Simulation summary

Formula, Space group, Case, Method, Remark, Result
Bi10Te3, R-3m, -, r2SCAN+D4, -, total magnetic moment per atom 0.00 μB per atom
double perovskite Ca2CrTaO6 (001) surface, -, -, r2SCAN+U, -, energy change upon CO adsorption on a metal or metalloid ion -0.72 eV
ScGe, Cmcm, (010) surface, PBEsol, -, specific surface energy 1.14 J/m2
Y2HfN3, Immm, interstitial Pd (Pd_i), r2SCAN, with the framework broken, single-atom palladium binding energy in the host -6.23 eV
NaSb4Te7, P-3m1, -, r2SCAN+rVV10, -, shear elastic modulus 16 GPa; tensile modulus 40 GPa
KHoO2, R-3m, -, r2SCAN, 4f moments left out, total magnetic moment per atom 0.00 μB per atom
ScCrTeO6, P-31c, -, r2SCAN+U, -, calculated lowest direct bandgap 2.85 eV; calculated SOC-corrected band gap 2.77 eV
TiW2Re, Immm, -, PBEsol, -, total magnetic moment per atom 0.00 μB per atom